Task: estimate the r2SCAN result for ScHfCuGa (F4̄3m, #216).
Answer: formation energy -0.37 eV per atom

Q: What does MACE-MPA-0 (machine-learned potential) give for Fe₂Al₃ (I4/mmm, #139)?
A: The formation energy is -0.33 eV per atom.

Task: estimate the r²SCAN+SOC result for ScHf₂Zr₄ (R3̄m, #166) (remark: doubtful: it includes the strain energy of another functional's geometry).
Answer: formation energy 0.01 eV per atom

Task: estimate the LDA result for KGeO₆I (P312, #149) (remark: doubtful: it includes the strain energy of another functional's geometry).
Answer: formation energy -1.29 eV per atom

Task: estimate the HSE06 result for MgPd2Cu (Fm-3m) (remark: doubtful: it includes the strain energy of another functional's geometry).
Answer: formation energy -0.63 eV per atom

Q: What does PBEsol give for SrLaAu₃ (Cmcm, #63)?
A: The formation energy is -0.73 eV per atom.

Task: estimate the OFR2 result for CrRuIrGa (F4̄3m, #216) (remark: not the ground state; doubtful: it includes the strain energy of another functional's geometry).
Answer: formation energy -0.32 eV per atom

Task: estimate the HSE06 result for Zn₃Cd₂HgTe₆ (Cm, #8).
Answer: formation energy -0.53 eV per atom

Task: estimate the MACE-MPA-0 (machine-learned potential) result for MgCu₂SiS₄ (Pmn2₁, #31).
Answer: formation energy -0.71 eV per atom

Task: estimate the HSE06 result for PbCdSn₂Te₄ (Pmmm, #47) (remark: doubtful: it includes the strain energy of another functional's geometry).
Answer: formation energy -0.34 eV per atom

Task: estimate the LAK result for TaNb₁₂Sb₃ (Pmmm, #47) (remark: doubtful: it includes the strain energy of another functional's geometry).
Answer: formation energy -0.24 eV per atom

Task: estimate the HSE06 result for Ti₅Nb₅Mo₂ (C2/m, #12).
Answer: formation energy 0.02 eV per atom

Q: What does HSE06 give for BaWN₃ (C2/m, #12)?
A: The formation energy is -0.60 eV per atom.

Task: estimate the PET-MAD-S 1.6 (machine-learned potential) result for AgCu₈ (R3̄, #148).
Answer: formation energy 0.05 eV per atom

Q: What does r²SCAN+D3(BJ)+SOC give for Cd4HgS4Te (Imm2) (remark: doubtful: it includes the strain energy of another functional's geometry)?
A: The formation energy is -0.65 eV per atom.

Task: estimate the PBEsol result for WTi₂VC₄ (C2/m, #12).
Answer: formation energy -0.65 eV per atom

Q: What does r2SCAN give for MgScPtAu (F4̄3m, #216)?
A: The formation energy is -0.95 eV per atom.

Q: What does PBEsol give for LaIrAl₂ (Cmcm, #63)?
A: The formation energy is -0.78 eV per atom.

Q: What does PET-MAD-S 1.6 (machine-learned potential) give for CaSn₃Se₄ (Pm3̄m, #221)?
A: The formation energy is -0.88 eV per atom.

Q: What does r²SCAN+rVV10 give for C₇NH₃Se (P1, #1) (remark: doubtful: it includes the strain energy of another functional's geometry)?
A: The formation energy is 0.08 eV per atom.

Q: What does PET-OMat-S (machine-learned potential) give for InGa₂S₄ (Pm, #6) (remark: doubtful: it includes the strain energy of another functional's geometry)?
A: The formation energy is -0.50 eV per atom.

Task: estimate the PBEsol result for TaMo2N3 (P-31m).
Answer: formation energy -0.78 eV per atom

Q: What does PBEsol give for Ti₂TaGe₂ (P4/mbm, #127)?
A: The formation energy is -0.68 eV per atom.

Q: What does r²SCAN+SOC give for BaRhPtIn₂ (P4/nmm, #129) (remark: doubtful: it includes the strain energy of another functional's geometry)?
A: The formation energy is -0.66 eV per atom.